Crystal & Case & Method & Remark & Result \\
\hline
Ga dangling bond with N_3 back-bonding and an added O, near the Al$_2$O$_3$-on-Al$_{0.25}$Ga$_{0.75}$N(0001) interface & Al$_2$O$_3$/Al$_{0.25}$Ga$_{0.75}$N interface 1, gallium-polar (0001) orientation of the Al$_{0.25}$Ga$_{0.75}$N, 0.8 Å into the Al$_{0.25}$Ga$_{0.75}$N & DFT-HSE06 & one site in one model; the passivant also bonds to other atoms; this method missed its lab check & isotropic O-17 hyperfine coupling of the atom with the most spin (charge state 0) -59.4 MHz \\
oxygen interstitial near the heterointerface of an amorphous HfO$_2$ film on amorphous In$_2$O$_3$ & 1.7 Å into the amorphous HfO2 from interface 2, bonded to 2 In + 1 O at charge +2, bonded to 2 Hf + 1 In at charge -2 & DFT-HSE06 & one site in one model; its depth differs with its charge; this method missed its lab check & isotropic O-17 hyperfine coupling of the atom with the most spin (charge state +1) -54.0 MHz \\